interstitial H near the interface of Al2O3 on Al0.25Ga0.75N(0001), 5.0 Å into the amorphous Al2O3 from interface 1, the Ga face, (0001), of Al0.25Ga0.75N against Al2O3, bonded to 1 O at charge +1, bonded to 2 Al at charge -1
functional: TASK
remark: one site in one model; a metastable level in HSE06; the H stays a proton, with its electrons on the stack's own atoms; its depth differs with its charge; the same calculation in HSE06 missed its lab check
(0/-1) charge transition level above the VBM of Al0.25Ga0.75N: 0.66 eV

V_N near the Si3N4/Al0.25Ga0.75N interface on the polar faces of Al0.25Ga0.75N, 3.3 Å into the Al0.25Ga0.75N from interface 2 (N-face (000-1) Al0.25Ga0.75N against Si3N4), site bonded to 1 Al + 3 Ga
functional: DFT-HSE06
remark: one site in one model; a metastable level; this method missed its lab check
(+2/+1) charge transition level above the VBM of Al0.25Ga0.75N: 0.83 eV
thermodynamic transition level (+2/+1), energy below the conduction band edge of Al0.25Ga0.75N: 2.89 eV
(+2/+1) charge transition level above the VBM of amorphous Si3N4: 0.39 eV
EC − Et (+2/+1, a-Si3N4): 4.06 eV
(+1/0) charge transition level above the VBM of Al0.25Ga0.75N: 3.25 eV
thermodynamic transition level (+1/0), energy below the conduction band edge of Al0.25Ga0.75N: 0.47 eV

•Ga≡N3 defect near the interface of SiO2 on polar-face Al0.25Ga0.75N, in Al0.25Ga0.75N, 0.6 Å from the metal-polar Al0.25Ga0.75N(0001)/SiO2 interface (no. 1)
functional: DFT-HSE06
remark: one site in one model; one charge is only metastable; this method failed its lab check on Si and SiC
(0/-1) charge transition level above the VBM of Al0.25Ga0.75N: 3.74 eV